Simulation summary

At the DFT-r2SCAN level, Cu2MgSiSeS3 (Cm) (remark: signs depend on the cell's orientation) shows a piezoelectric strain constant d31 of 2.7 pC/N, a piezoelectric strain constant d32 of -4.1 pC/N, a piezoelectric strain constant d33 of 2.2 pC/N and a piezoelectric strain constant d35 of -0.6 pC/N.
At the r2SCAN+U and HSE06 level, Y5Mo2O12 (Pmn21) (remark: signs depend on the cell's orientation) shows a piezoelectric strain constant d15 of 0.2 pC/N, a piezoelectric strain constant d24 of 0.2 pC/N, a piezoelectric strain constant d31 of 1.2 pC/N, a piezoelectric strain constant d32 of -1.5 pC/N and a piezoelectric strain constant d33 of 1.2 pC/N.